| formula | space group | theory | remark | energy relative to the composition-weighted average of Ba5Se4Te and Ba5S4Te in their Immm forms [meV/atom] |
|---|---|---|---|---|
| Ba5Se2S2Te | Immm | B1WC | doubtful: it includes the strain energy of another functional's geometry | 9.028 |